Nb3AlN2 (space group P63/mmc) by r2SCAN+rVV10 => density of states within about 0.4 eV of the Fermi energy 0.568 states/eV per atom
Ti2Nb2Cr6CoNi (space group P2/m, No. 10) by DFT (PBEsol) => density of states within about 0.4 eV of the Fermi energy 1.238 states/eV per atom
TiMo3S6Te2 (space group P3m1, No. 156) by HSE06+D3(BJ) => density of states within about 0.4 eV of the Fermi energy 0.136 states/eV per atom
neptunium trihydride (NpH3) (space group P-3m1, No. 164), (0001) biaxial strain, ε = +3.6% by DFT (PBEsol) => density of states within about 0.4 eV of the Fermi energy 1.189 states/eV per atom, ⟨σ∥⟩ (tension positive) 6.978 GPa
In4NP2Sb (space group P3m1), P3m1 order with 10% unlike pairs by DFT-LDA => density of states within about 0.4 eV of the Fermi energy 0.117 states/eV per atom
Mn2Mg5Ga (space group Pbam, No. 55) by r2SCAN+rVV10 => density of states within about 0.4 eV of the Fermi energy 0.471 states/eV per atom, spin polarization around the Fermi energy -29.85 %, maximum local spin moment 4.148 Bohr magnetons
HfTa2C (space group Amm2, No. 38) by DFT (PBEsol) => density of states within about 0.4 eV of the Fermi energy 0.447 states/eV per atom, ΔE relative to the Cmmm ordered structure (67% unlike pairs) 138.0 meV per atom
Hf4Pt4Zn3Cd (space group P-1, No. 2), (010) biaxial strain, ε = +2.4% by SCAN+rVV10 => density of states within about 0.4 eV of the Fermi energy 0.400 states/eV per atom